C13H28N2O13 (P1)
functional: r²SCAN+rVV10
E_f: -0.59 eV/atom

K5LiBr6 (C2/m)
functional: r²SCAN+rVV10
E_f: -1.91 eV/atom

La4Ag3Si (P4/mmm)
functional: DFT (r2SCAN)
E_f: -0.35 eV/atom

CrMnRh2 (Cmmm)
functional: DFT (r2SCAN)
E_f: -0.29 eV/atom

MgCo2Ga2 (P4/m)
functional: DFT (r2SCAN)
E_f: -0.12 eV/atom

Ca10Si3O12(SO4)3F2 (P-6)
functional: DFT (r2SCAN)
E_f: -2.98 eV/atom

Sr4MgGa3 (Pmm2)
functional: DFT (r2SCAN)
E_f: -0.34 eV/atom

CsCuInP6O18 (P-1)
functional: DFT (r2SCAN)
E_f: -2.21 eV/atom

Ca2LaNi4Al2 (C2/m)
functional: DFT (r2SCAN)
E_f: -0.37 eV/atom

CaFeAl9 (P63/mmc)
functional: DFT (r2SCAN)
E_f: -0.17 eV/atom

CaNiZn11 (C2/m)
functional: DFT (r2SCAN)
E_f: -0.19 eV/atom

Fe(H2PO4)3 (R-3c)
functional: r²SCAN+U
E_f: -1.81 eV/atom
measured: Fe(H2PO4)3 (phase not stated): formation enthalpy = -3875.2 kJ/mol (298 K)

RbLiCd2Cl6 (C2/c)
functional: r²SCAN+rVV10
E_f: -1.66 eV/atom

Fr5KBr6 (C2/m)
functional: r²SCAN+rVV10
E_f: -1.93 eV/atom

KAgSiAs2 (Cmme)
functional: r²SCAN+rVV10
E_f: -0.26 eV/atom

Sm5O4(SeO3)2Cl3 (C2/m)
functional: DFT (r2SCAN)
E_f: -2.81 eV/atom

Mo2Co5Ir (Amm2)
functional: DFT (r2SCAN)
E_f: 0.02 eV/atom

Ag2InSnCl8 (P2/m)
functional: r²SCAN+rVV10
E_f: -1.05 eV/atom

LaPd3Zn2 (P6/mmm)
functional: DFT (r2SCAN)
E_f: -0.73 eV/atom

SrCuCr2O8 (P-1)
functional: r²SCAN+U
E_f: -1.86 eV/atom

Eu3Sc2Sb3O14 (Cm)
functional: DFT (r2SCAN)
E_f: -2.73 eV/atom

MnIrAl2 (I4/mmm)
functional: DFT (r2SCAN)
E_f: -0.71 eV/atom

Cu3TiF8 (P1)
functional: r²SCAN+U
E_f: -2.36 eV/atom

YMnW2O8 (P-1)
functional: r²SCAN+U
E_f: -2.59 eV/atom